Simulation summary

## CdHg2S5SeZn3 [Cm], (001) in-plane biaxial strain of +2.4%
Stillinger-Weber (force field) results
average volume per atom: 23.4 Å3/atom

## AuNiYZn [R3m]
r2SCAN results
average volume per atom: 18.3 Å3/atom